DFT results

Calculations on MgCu2P2O8 (space group P1, triclinic) with HSE06 yield a computed gap between filled and empty levels of 3.640 eV and a largest spin moment on one atom of 0.792 μB. With PBEsol, we obtain for a neutral phosphorus vacancy (VP) (site 4 of 6) in InGaAl4P6 (space group P3m1, trigonal) (simulation box of 48 atoms) (remark: doubtful: the moment doesn't fit the electron count, so bands are partly filled on this k-mesh) a computed gap between filled and empty levels of 0.000 eV. With TM, we obtain for Mo substituting for Si in hexagonal WSi2 (space group P6222) (1 in 18) a computed gap between filled and empty levels of 0.000 eV. Calculations on a bismuth-on-antimony substitution (BiSb) (site 2 of 2) in ordered InP0.5Sb0.5 (space group P1, triclinic) (sublattice concentration 1/9) with rMS-RPBEl yield a computed gap between filled and empty levels of 0.037 eV. Calculations on N substituting for O (site 3 of 4) in Gd2Mo3O12 (space group P-421m) (1 in 24) with RS-DDH yield a computed gap between filled and empty levels of 3.149 eV, a net spin moment of the cell of 29 μB and a largest spin moment on one atom of 6.929 μB. With SCAN+rVV10, we obtain for V substituting for Al in MgAl2O4 (space group Cmcm) (1 in 12) a computed gap between filled and empty levels of 1.100 eV. Calculations on a neutral native nitrogen interstitial (N_{i}) in H2HgNCl (space group Pmma, orthorhombic) (simulation box of 40 atoms) with HSE06+D3(BJ) yield a computed gap between filled and empty levels of 2.509 eV, a net spin moment of the cell of 1 μB and a largest spin moment on one atom of 0.343 μB. With LDA, we obtain for O substituting for N (site 5 of 5) in In4GaN5 (space group R3m) (1 in 15) a computed gap between filled and empty levels of 0.000 eV. With CAM-B3LYP, we obtain for As substituting for S (next to 2 Ac, 1 La and 3 Rb) in Rb2AcLaS4 (space group P2/m) (1 in 16) a computed gap between filled and empty levels of 4.043 eV, a net spin moment of the cell of 1 μB and a largest spin moment on one atom of 0.354 μB. Calculations on a neutral germanium vacancy (VGe) in La2GeS5 (space group Pbam, orthorhombic) (simulation box of 32 atoms) with r²SCAN+rVV10 yield a computed gap between filled and empty levels of 0.000 eV. With PBEsol, we obtain for a tellurium-on-magnesium substitution (TeMg) (site 2 of 3) in β-magnesium orthosilicate (sublattice concentration 1/16) a computed gap between filled and empty levels of 1.732 eV. Calculations on K3Na3Bi2 (space group P3m1) with AM05 yield a computed gap between filled and empty levels of 0.000 eV. With HSE06, we obtain for Fe substituting for As (8-fold site) in NbAs2 (space group C2/m) (1 in 24) a computed gap between filled and empty levels of 0.000 eV, a net spin moment of the cell of 1 μB and a largest spin moment on one atom of 3.131 μB. Calculations on a neutral Al-on-Sb antisite (site 2 of 2) in Al4PAsSb2 (space group R3m) (32-atom cell) with r2SCAN yield a computed gap between filled and empty levels of 0.000 eV. Calculations on a germanium-on-copper substitution (GeCu) in CuSiO3 (copper metasilicate) (space group Pmma, orthorhombic) (sublattice concentration 1/6) with DD-r²SCANH (remark: not the ground state) yield a computed gap between filled and empty levels of 4.704 eV, a net spin moment of the cell of 5 μB and a largest spin moment on one atom of 0.792 μB. With HSE06, we obtain for Ge substituting for Ga (site 1 of 2) in GaAl3As4 (space group Cm) (1 in 4) a computed gap between filled and empty levels of 0.000 eV.